AcZrO2N [Pc, no. 7]
functional: r²SCAN
theoretical density: 8.16 g/cm³
formation energy with respect to competing phases: 5 meV per atom
energy of cohesion: 6.98 eV per atom

Ti33Ge2Si13 [I422, no. 97]
functional: r²SCAN
formation energy with respect to competing phases: 37 meV per atom
energy of cohesion: 5.28 eV per atom